Task: estimate the LAK on r²SCAN geometries result for an O atom (bonded to 3 In and 1 Zn; 3.36 Å from the defect) at an O vacancy holding two H (charge +2; as one H on metal and a hydroxyl; the missing O was bonded to 2 In and 2 Ga; nearest metals Ga at 1.8 Å, In at 2.0 Å, Ga at 2.4 Å, In at 2.6 Å and In at 3.7 Å) in amorphous InGaZnO4 cooled from the melt at 270 K/ps (remark: such values missed their lab check; a learned potential made the glass; the sign means little, as η is near 1).
Answer: nuclear quadrupole coupling constant C_Q of ¹⁷O 1.67 MHz